First-principles data

At the ωB97M-V/SMD//B3LYP-D4 level, the intermediate in the aqueous oxidation of the Si-H bond of Si(OH)3-H by H2O2 with NH3 (3 further explicit waters, etchant at 1 mol/L, its parts already together, multistep oxidation; at this point: adduct) shows a Si-H Wiberg bond order (bond to the leaving group) of 0.78, an intrinsic atomic orbital charge on the central Si of 1.61 e and an intrinsic atomic orbital charge on the leaving H of -0.26 e.
According to ωB97X-D3(BJ), the product complex of the gas-phase protolysis MgCp2 + HCOOH → Mg(HCOO)Cp + CpH (spin multiplicity 1) has a H-C distance (bond that the reaction forms) of 1.10 Å and a H-C Mayer bond order (bond that the reaction forms) of 0.90.
At the r2SCAN+rVV10 on rev-vdW-DF2 geometries level, an ordered monolayer of the amine C8H19N (R-NH2 → RNH2*, R = octyl) on pristine Ag(111) (2-molecule cell, 3.97 molecules/nm²) (remark: not checked against measurements; not every molecule is bonded to the surface) shows a reaction energy per molecule (from the uncoated surface and the gas, negative if favourable) of -1.15 eV.
At the optB88-vdW//rev-vdW-DF2 level, the elementary step TiCl4* + H* → TiCl3* + HCl* on Si/Ti-terminated Ti5Si3(0001) (remark: this method puts whole depositions too far uphill; the program warned about an electronic state) shows a reaction energy (each species adsorbed separately) of 1.50 eV.
According to HSE, substitutional zirconium on the silicon site next to a sodium interstitial defect in α-quartz SiO2 (charge 0, spin 1/2, about C1 symmetry, nucleus: O with 2 Si at 1.62 Å, 3.03 Å from the atom with the most spin) (remark: this charge is never the stable one) has a net p spin on the atom (in its PAW sphere) of 0.002 electrons.
According to HISS + transition-state theory with r2SCAN prefactors, H_i defect in amorphous Sn-Zn oxide, cation ratio Sn:Zn = 1:2 (model 2 (154 atoms/cell)) (remark: a learned potential made the glass; the activation energy is too high, to judge by measurements on In-Ga-Zn oxides) has a log10 of the defect's diffusivity in cm²/s (charge +1, at 100 °C) of -21.3, a log10 of the defect's diffusivity in cm²/s (charge +1, at 200 °C) of -16.8, a log10 of the defect's diffusivity in cm²/s (charge +1, at 300 °C) of -13.8 and a log10 of the defect's diffusivity in cm²/s (charge +1, at 400 °C) of -11.7.
According to r2SCAN+rVV10, free-standing graphene with a Stone-Wales defect and one C atom (remark: barely checked against measurements; bonds of the sheet break open; new bonds form within the sheet) has an energy relative to an adatom on the pristine sheet (at its deepest site) of -5.29 eV.
At the r2SCAN molecular dynamics level, one impact of a neutral 15 eV Ar atom on 1L-WS2 (normal-incidence trajectory aimed 0.1 Å off the highest W, 1.77 Å from one top-layer S and 1.80 Å from another, slab at 0 K, depths from the highest host atom, positive downward) (remark: one trajectory, not a mean) shows a gain in potential energy (at 1.3 fs) of -0.02 eV, a gain in potential energy (at 8.9 fs) of 0.15 eV, a gain in potential energy (at 16.7 fs) of 1.28 eV, a gain in potential energy (at 25.2 fs) of 5.45 eV, a gain in potential energy (at 31.6 fs) of 9.35 eV and a gain in potential energy (at 50.4 fs) of 11.80 eV.
At the r²SCAN level, an O atom (bonded to 1 In and 2 Ga; 2.62 Å from the defect) at interstitial H (charge -1; as H on metal; nearest metals Ga at 1.6 Å, Zn at 1.8 Å, Ga at 3.1 Å, In at 3.2 Å and Ga at 3.3 Å) in amorphous 1:3:2 indium-gallium-zinc oxide (remark: such values missed their lab check; a learned potential made the glass; usually not the lowest form at this charge) shows a quadrupole coupling C_Q of ¹⁷O of 4.86 MHz and a field-gradient asymmetry η of 0.20.
At the GGA-PBEsol level, the band of the Mo-O stretch of O bonded to three Hf and Mo (mixed with the Mo-O stretch of OH bonded to Hf and Mo; Hf-O stretch of O bonded to three Hf and Mo; one mode per cell) at the reacting site after the step O-MoF5* + H2O → O-MoF4(OH)* + HF (earlier: MoF6 binds at O-H and loses F as HF) on hydroxylated monoclinic HfO2(-111), with 2.3 terminal OH and 2.3 bridging OH per nm² (1.3 nm² cell) (remark: such values missed their lab check in r2SCAN+rVV10; other bonds also changed, which the equation doesn't show; the product may have lower forms) shows a harmonic wavenumber of 597 cm-1.
At the rev-vdW-DF2 level, the band of the Hf-Cl stretch of Cl bonded to Hf (mixed with the motion of the slab's own bonds; the lower in wavenumber of 2 such; 2 modes per cell) at the reacting site before the step HfCl3* → HfCl2* + Cl* (earlier: HfCl4 dissociates at its bond to Cl) on adsorbate-free Si(100) with tilted dimers in a p(2×2) arrangement (1.2 nm² supercell) (remark: less sure, as it couples to atoms that were held) shows a harmonic wavenumber (intensity-weighted mean) of 327 cm-1.
According to rev-vdW-DF2, CH3CH2OH* → CH3CH2O* + H* on Rh(111) precovered with 3.0 PF3/nm² (1.01 nm² surface supercell) (remark: not checked against measurements) has a reaction energy (each species adsorbed separately) of -0.19 eV.
According to r2SCAN on r2SCAN+rVV10 geometries, a surface Zr atom (bonded to 6 O; 1.4 Å below the adsorbate-free surface's top heavy atom) beside intact adsorbed EtCOOH on hydroxylated monoclinic ZrO2(-111), with 4.5 bridging OH per nm² (coverage 0.75 per nm²) (remark: at best metastable, as a reacted form is lower; a bond of the surface opens) has a Bader charge of Zr (ground state) of 2.64 e and a Bader charge of Zr (with the core hole, counting its charge) of 2.68 e.
At the B3LYP-D4/C-PCM with no outer waters level, [PtCl(OH)3]2− in water (SP-4 geometry, singlet spin state) shows a bond length from Pt to Cl of 2.369 Å, a shortest bond length from Pt to hydroxide of 2.036 Å and a longest bond length from Pt to hydroxide of 2.050 Å.
At the HSE level, substitutional bismuth on the aluminum site in alpha-Al2O3 [R-3c, #167] (charge +1, spin 1/2, about C3 symmetry, nucleus: Al with 6 O at 1.80 to 1.98 Å, 2.96 Å from the atom with the most spin, mean of 3 alike) shows a quadrupole coupling eQVzz/h of ²⁷Al of -3.67 MHz, a field-gradient asymmetry η of 0.32, a net spin on the atom (in its Voronoi cell) of -0.002 electrons, a net s spin on the atom (in its PAW sphere) of -0.001 electrons and a net p spin on the atom (in its PAW sphere) of -0.001 electrons.
According to DD-PBE0 on HSE06 geometries, P on Si's site next to a vacancy of C in 3C-SiC [F-43m] (3C polytype, charge 0, spin 1/2, about Cs symmetry, nucleus: Si with 3 C at 1.88 to 1.98 Å, 3.03 Å from the atom with the most spin, mean of 2 alike) (remark: the isotropic part lacks core polarization) has an isotropic ²⁹Si hyperfine coupling a of -16.9 MHz and an axial ²⁹Si hyperfine coupling b (A∥ = a + 2b) of -5.61 MHz.
At the HSE06 ΔSCF on r2SCAN+rVV10 geometries level, a C atom (in a molecule with no bond to the surface; bonded to H and 2 C; one of 4 alike) of intact adsorbed benzotriazole on (0001) face of beta-Si3N4 bearing 6.0 NH2 and 6.0 NH species per square nanometre (coverage 0.67 × 10¹⁴ cm⁻²) (remark: not checked against measurements) shows a core-level C 1s binding-energy shift (relative to C bonded to H and 2 C in gaseous benzotriazole, a mean over 4 such atoms) of -1.49 eV.
At the r²SCAN level, dissolved Mn in HfC [Fm-3m] (rich limits set by the pure elements or spontaneous vacancies, ignoring other compounds) (remark: not checked against measurements) shows an equilibrium activation energy of diffusion as an interstitial, from its most stable site (Hf-rich) of 5.11 eV and an equilibrium activation energy of diffusion as an interstitial, from its most stable site (C-rich) of 6.55 eV.
According to DD-RSH-CAM, substitutional bismuth on the niobium site in B-Nb2O5 [C2/c, #15] (remark: spin-orbit coupling matters here, and is left out) has a transition level above valence band (+1/0) of 1.53 eV, a transition level below conduction band (+1/0) of 3.29 eV, a transition level above valence band (0/-2) of 2.79 eV and a transition level below conduction band (0/-2) of 2.03 eV.
At the r²SCAN level, substitutional zirconium on the silicon site in Ni2Si [Pnma, #62] shows a Bader charge of Zr of 1.54 e, a magnetic moment of Zr of 0 μB, a relaxation volume of 10.9 Å³, a shortest Zr-Ni distance of 2.45 Å and a shortest Zr-Si distance of 3.02 Å.
At the r2SCAN+rVV10 level, a lone tungsten atom on copper (111) carrying 25% of a monolayer of iodine (remark: functionals disagree on its spin; the added element's arrangement is assumed) shows a distance to the nearest Cu atom (at the easiest hop's saddle) of 2.32 Å, a height above the clean surface's outermost atom (at the easiest hop's saddle) of -0.25 Å, a Bader charge (at the easiest hop's saddle) of 0.89 e and a magnitude of its Hirshfeld spin moment (at the easiest hop's saddle) of 1.88 μB.
At the PBEsol (partly with r2SCAN force constants) + T-matrix and Boltzmann transport level, substitutional copper on the tin site in rutile SnO2 [P42/mnm, #136] (1 × 10^20 defects per cm^3, each with charge -1 and 2 unpaired electrons, no scattering by free carriers, mean over crystal directions) (remark: the same calculation in r2SCAN missed its lab check on dopants that give free carriers; the defect's scattering is probably a little low; leaves out scattering by the defect's spin or reorientation) shows a lattice thermal conductivity at 200 K of 50.2 W/(m K), a lattice thermal conductivity at 400 K of 23.9 W/(m K) and a lattice thermal conductivity at 600 K of 15.6 W/(m K).
At the rev-vdW-DF2 level, the band of the in-plane vibration of H bonded to three Mo (mixed with the up-and-down vibration of H bonded to three Mo; the lower in wavenumber of 2 such; one mode per cell) at the reacting site before the step Cl* + H* → HCl (earlier: HCl dissociates at a bond to H) on bare Mo(110) (1.1 nm² cell) (remark: not checked against measurements) shows an infrared intensity (per cell, field normal to the surface) of 0.4 km/mol.
At the HSE level, interstitial-type O defect near the interface of a monoclinic ZrO2(001) layer on non-crystalline SiO2 (3.6 Å into the monoclinic ZrO2 from interface 1, bonded to 1 O + 3 Zr at charge +2, bonded to 3 Zr at charge -2) (remark: one site in one model; includes a wider rearrangement of the stack; the defect moves or rebonds away from this site; its depth differs with its charge; this method missed its lab check) shows a transition level above valence band of monoclinic ZrO2 (0/-2) of 1.76 eV, a transition level below conduction band of monoclinic ZrO2 (0/-2) of 3.45 eV, a transition level above valence band of amorphous SiO2 (0/-2) of 2.31 eV and a transition level below conduction band of amorphous SiO2 (0/-2) of 5.16 eV.